Crystal & Symmetry & Case & Method & Remark & Result \\
\hline
H2MnPCO6 & C2/m & Cd substituting for Mn, 1 in 4 & PBEsol+DMFT & - & largest persistent d-electron local moment in the paramagnet 4.886 Bohr magnetons; largest instantaneous d-electron local moment 4.897 Bohr magnetons \\
CuCo$_{3}$Ni$_{2}$S$_{8}$ & R3m, No. 160 & - & PBEsol+DMFT & - & largest persistent d-electron local moment in the paramagnet 0.158 Bohr magnetons; largest instantaneous d-electron local moment 1.309 Bohr magnetons \\
WMn2Si & Fm-3m & (110) surface, 8.1 Å film & PBEsol+DMFT & - & largest persistent d-electron local moment in the paramagnet 0.902 Bohr magnetons; largest instantaneous d-electron local moment 2.144 Bohr magnetons; effective mass enhancement 1.698 \\
RuAlGa & Fdd2 & - & PBEsol+DMFT & - & largest persistent d-electron local moment in the paramagnet 0.009 Bohr magnetons; largest instantaneous d-electron local moment 1.427 Bohr magnetons \\
CrMn3Te8 & R-3m & sheet, 1 layer & PBEsol+DMFT & - & largest persistent d-electron local moment in the paramagnet 3.245 Bohr magnetons; largest instantaneous d-electron local moment 3.478 Bohr magnetons \\
wurtzite InN & P6$_{3}$mc, No. 186 & Mn at the In position, with 6.25% manganese & PBEsol+DMFT & - & largest persistent d-electron local moment in the paramagnet 3.825 Bohr magnetons; largest instantaneous d-electron local moment 3.951 Bohr magnetons \\
Cr$_{3}$Mn$_{3}$Te$_{8}$ & R-3m, No. 166 & S at the Te position (next to 3 Cr and 1 Mn), on 1 of 16 sublattice sites & PBEsol+DMFT & - & largest persistent d-electron local moment in the paramagnet 4.284 Bohr magnetons; largest instantaneous d-electron local moment 4.342 Bohr magnetons \\
MnPd$_{12}$Sb$_{3}$ & P4/mmm, No. 123 & neutral missing Sb atom (site 2 of 2), supercell size: 32 atoms & PBEsol+DMFT & - & largest persistent d-electron local moment in the paramagnet 4.121 Bohr magnetons; largest instantaneous d-electron local moment 4.191 Bohr magnetons \\
IrRh$_{2}$Al$_{8}$ & P1, No. 1 & neutral N in an interstitial position, supercell size: 33 atoms & PBEsol+DMFT & - & largest persistent d-electron local moment in the paramagnet 0.051 Bohr magnetons; largest instantaneous d-electron local moment 1.119 Bohr magnetons \\
YRh$_{4}$Ga$_{2}$Al & R-3m, No. 166 & neutral missing Rh atom (14-fold site), supercell size: 32 atoms & PBEsol+DMFT & - & largest persistent d-electron local moment in the paramagnet 0.051 Bohr magnetons; largest instantaneous d-electron local moment 1.168 Bohr magnetons \\
inverse spinel Co$_{2}$TiO$_{4}$ & Imma, No. 74 & Zr at the Ti position, on 1 of 4 sublattice sites & PBEsol+DMFT & not the ground state & largest persistent d-electron local moment in the paramagnet 2.863 Bohr magnetons; largest instantaneous d-electron local moment 2.889 Bohr magnetons \\
MnIn$_{2}$GeO$_{6}$ & R3, No. 146 & Ga at the Mn position, on 1 of 4 sublattice sites & PBEsol+DMFT & - & largest persistent d-electron local moment in the paramagnet 4.837 Bohr magnetons; largest instantaneous d-electron local moment 4.854 Bohr magnetons \\
B2 NiAl & - & - & PBEsol+DMFT & - & largest persistent d-electron local moment in the paramagnet 0.046 Bohr magnetons; largest instantaneous d-electron local moment 0.931 Bohr magnetons \\
BaCuCoF$_{6}$ & C2, No. 5 & - & PBEsol+DMFT & - & largest persistent d-electron local moment in the paramagnet 2.907 Bohr magnetons; largest instantaneous d-electron local moment 2.923 Bohr magnetons \\
Ca2NiWO6 & P21/c & Mn substituting for Ni, 1 in 4 & PBEsol+DMFT & - & largest persistent d-electron local moment in the paramagnet 4.764 Bohr magnetons; largest instantaneous d-electron local moment 4.788 Bohr magnetons \\
NbO & Pm-3m, No. 221 & - & PBEsol+DMFT & - & largest persistent d-electron local moment in the paramagnet 0.088 Bohr magnetons; largest instantaneous d-electron local moment 1.579 Bohr magnetons \\